Computed values

compound	symmetry	case	method	mean density of states in a window of roughly ±0.4 eV centred on E<sub>F</sub> [states/eV per atom]
rock-salt HfN	Fm-3m	neutral Hf vacancy, 32-atom cell	PBEsol	0.282
S<sub>2</sub>SeTeZr<sub>2</sub>	P3m1, No. 156	neutral S-on-Te antisite defect (S<sub>Te</sub>), 24-atom simulation cell	PBE+D3(BJ)	0.423
Hf3Ta3BC5	Cm	Ti substituting for Ta (next to 1 B and 5 C), 11.1% Ti	r2SCAN	0.235
GeSb<sub>2</sub>SeTe<sub>3</sub>	R3m, No. 160	neutral Te-on-Sb antisite defect (Te<sub>Sb</sub>) (site 2 of 2), 28-atom simulation cell	r2SCAN	0.354